DFT results

[r2SCAN ΔSCF] cubic CdTe, v(Te), charge +2, atom: Cd with 3 Te at 2.76 Å, 3.6 Å from the defect (remark: such values missed their lab check, which had only other elements): Cd 3d core-level shift relative to the perfect crystal = 0.95 eV, initial-state component of the cadmium 3d XPS chemical shift, referenced to the defect-free host = 0.87 eV, final-state contribution to the Cd 3d core-level shift relative to the perfect crystal = 0.08 eV